DFT results

Calculations on CaSi<sub>5</sub>P<sub>5</sub>F<sub>2</sub> (space group P-3m1) with r2SCAN+rVV10 yield a heat of formation of -1.09 eV/atom.